First-principles data

SiH3CH2CHCH2 on Si-terminated MnP-type RhSi(011), axes b < a < c was studied in rev-vdW-DF2, where its ΔE_ZPE upon adsorption equals 0.01 eV, its Bader charge on the adsorbate (net) equals -1.13 e, its work function change upon adsorption at one adsorbate per 1.58 nm² equals -0.28 eV and its largest harmonic frequency of the adsorbed species equals 2961 cm-1.
The reaction PhCOOH → C7H5O2* + H* (by C-H scission; PhCOOH = benzoic acid) on Ru(0001) (clean surface) (1.01 nm² surface unit cell) was studied in r2SCAN+rVV10 (remark: not checked against measurements), where its reaction energy with the products still adsorbed, referenced to the separated reactants equals -3.17 eV.
O-vacancy defect near the interface of an amorphous Al2O3 film on amorphous SiO2 (d = 3.0 Å from interface 2 into a-SiO2, local coordination 2 × Si) was studied in DFT-HSE06 (remark: one site in one model; not converged with the cell's size; this method missed its lab check), where its U_eff (q = +1) equals -0.21 eV.
Within PBE0-D3(BJ)/SMD//B3LYP-D4, the SiF3-NH2 + HF reaction in water (Si–N bond breaking, silicon nitride cluster model) (3 extra explicit H2O, [etchant] = 1 M, associative pathway) (remark: this method missed its lab check) is found to have a G(reactant complex) − G(separated reactants) at 25 °C of 28.2 kJ mol⁻¹, a G(TS1) − ΣG(isolated reactants) at 25 °C (Si–F bond formation and 2 H transfers) of 32.8 kJ mol⁻¹, a Gibbs free energy of the first intermediate (adduct) relative to the separated reactants at 25 °C of -5.0 kJ mol⁻¹, a second-intermediate free energy referenced to the free reactants (adduct, 25 °C) of -49.4 kJ mol⁻¹, a Gibbs free energy of TS3 (Si-O bond formation) relative to the separated reactants at 25 °C of -33.3 kJ mol⁻¹ and a Gibbs free energy change for forming the third intermediate (adduct) from the isolated reactants at 25 °C of -70.5 kJ mol⁻¹.